When a (100) film of HfPt2Cu (about 8 Å thick ({110} on the underlying tetragonal axes), with Li for the outermost Cu) is calculated with r2SCAN meta-GGA, the density of states within about 0.2 eV of the Fermi level is 0.708 states/eV per atom.
When a (1 1 0)-oriented TaNbW2 surface in #225 (t_film = 9.1 Å) is calculated with HSE06 hybrid DFT, the density of states within about 0.2 eV of the Fermi level is 0.685 states/eV per atom.
We ran MS1 on the (001) surface of Pt2GaSi in P21/m (12.5 Å film) and found that its density of states within about 0.2 eV of the Fermi level is 0.315 states/eV per atom.
When a (11-20)-oriented Nb2CSi surface in #194 (t_film = 8.0 Å) is calculated with vdW-DF2, the density of states within about 0.2 eV of the Fermi level is 0.515 states/eV per atom.
When a (1 0 1)-oriented Zr4NiAg surface in #124 (t_film = 6.2 Å) is calculated with r2SCAN meta-GGA, the density of states within about 0.2 eV of the Fermi level is 1.120 states/eV per atom.
We ran r2SCAN meta-GGA on a (1 0 0)-oriented Ta3TiC4 surface in #139 (t_film = 11.0 Å) and found that its density of states within about 0.2 eV of the Fermi level is 0.391 states/eV per atom.
We ran DFT (PBEsol) on a (10-10)-oriented Pd6InBi2 surface in #189 (t_film = 19.5 Å) and found that its density of states within about 0.2 eV of the Fermi level is 0.337 states/eV per atom.
We ran r2SCAN meta-GGA on InGa3AsSb3 in R3m and found that its density of states within about 0.2 eV of the Fermi level is 0.042 states/eV per atom.
When a (0 0 1)-oriented β-iron monoboride surface in #62 (t_film = 4.0 Å) is calculated with DFT-LDA, the density of states within about 0.2 eV of the Fermi level is 0.469 states/eV per atom, the spin polarisation near the Fermi level is -36.12 % and the largest spin moment on one atom is 2.375 μB.
When a (0001)-oriented Ag8Cu surface in #162 (t_film = 13.9 Å) is calculated with r2SCAN meta-GGA, the density of states within about 0.2 eV of the Fermi level is 0.308 states/eV per atom.
We ran r2SCAN meta-GGA on a (1 1 0)-oriented NbRhAl2 surface in #123 (t_film = 4.1 Å) and found that its density of states within about 0.2 eV of the Fermi level is 0.428 states/eV per atom.
When a (010) thin film of Ca3PdCu (slab thickness of about 8 Å, indexed in the ordered cell, Ca atoms nearest the surface replaced with Sr) is calculated with WC, the density of states within about 0.2 eV of the Fermi level is 0.526 states/eV per atom.
We ran HSE06 hybrid DFT on YPdGe2 in #11 and found that its density of states within about 0.2 eV of the Fermi level is 0.265 states/eV per atom.
When a (001) film of CaPd2Sn (about 11 Å thick (on the ordered crystal's own axes)) is calculated with N12, the density of states within about 0.2 eV of the Fermi level is 0.397 states/eV per atom.
We ran PBEsol+SOC on a (0001) thin film of Fe2Co3 (approximately 8 Å thick, {111} in cubic notation, with palladium replacing the outermost cobalt) and found that its density of states within about 0.2 eV of the Fermi level is 0.859 states/eV per atom, its largest spin moment on one atom is 2.854 μB and its largest orbital moment on one atom, in size is 0.065 μB.
We ran SCAN+rVV10 on a (10-10)-oriented Y3Rh2PdIn3 surface in #189 (t_film = 12.9 Å) and found that its density of states within about 0.2 eV of the Fermi level is 0.698 states/eV per atom.
We ran WC on a (0 0 1)-oriented AlBiS2 surface in #13 (t_film = 11.8 Å) and found that its density of states within about 0.2 eV of the Fermi level is 0.158 states/eV per atom.
We ran DFT (PBEsol) on a (1 1 0)-oriented RuPdGa2 surface in #225 (t_film = 8.5 Å) and found that its density of states within about 0.2 eV of the Fermi level is 0.501 states/eV per atom.
We ran DFT-LDA on the (110) surface of BaRu2O8 in C2/m (4.7 Å film) and found that its density of states within about 0.2 eV of the Fermi level is 0.849 states/eV per atom, its spin polarisation near the Fermi level is 63.46 % and its largest spin moment on one atom is 0.469 μB.
We ran r2SCAN+D3(BJ)-ATM on a (1 0 0)-oriented Ca2ScCu9 surface in #12 (t_film = 8.2 Å) and found that its density of states within about 0.2 eV of the Fermi level is 0.474 states/eV per atom.
We ran r2SCAN meta-GGA on a (100) thin film of WMoCr (slab thickness of about 9 Å, indexed in the ordered cell, Cr atoms nearest the surface replaced with V) and found that its density of states within about 0.2 eV of the Fermi level is 0.932 states/eV per atom.
We ran PBEsol+SOC on UHg2 in #191 and found that its density of states within about 0.2 eV of the Fermi level is 1.594 states/eV per atom, its largest spin moment on one atom is 2.657 μB and its largest orbital moment on one atom, in size is 1.746 μB.
When a (11-20)-oriented Y3AsS2 surface in #164 (t_film = 9.8 Å) is calculated with HSE12, the density of states within about 0.2 eV of the Fermi level is 0.448 states/eV per atom.
When a (1 0 0)-oriented TiRhCu2 surface in #139 (t_film = 5.3 Å) is calculated with rVV10, the density of states within about 0.2 eV of the Fermi level is 0.791 states/eV per atom.